Compound	Space group	Case	Method	Remark	Transition level ε(0/+) measured from the VBM [eV]	Transition level ε(0/+) measured down from the CBM [eV]
monoclinic HfO2	P21/c	substitutional yttrium on the hafnium site, μ_tot(q = +1) = 2 μB, μ_tot(q = 0) = 1 μB	DD-r2SCAN	the same atoms are lower as another defect; the host itself traps this carrier about as well	0.74	5.84